Within TASK, Pt on Si's site with added H near the interface of SiO2 on Si0.75Ge0.25(001) strained to Si (Si0.75Ge0.25 side of interface 1, d = 3.4 Å) (remark: one site in one model; not checked against measurements) is found to have an E(0/-1) − E_V, with E_V of Si0.75Ge0.25 of 0.05 eV.

Within HISS, a Si vacancy with added 2 H near the interface of pseudomorphic Si0.75Ge0.25 on Si(001) (3.4 Å into the Si from interface 1) (remark: one site in one model; one charge is only metastable; the same calculation in HSE06 missed its lab check) is found to have an E(+2/+1) − E_V, with E_V of Si0.75Ge0.25 of -0.31 eV and an E(-1/-2) − E_V, with E_V of Si0.75Ge0.25 of 1.32 eV.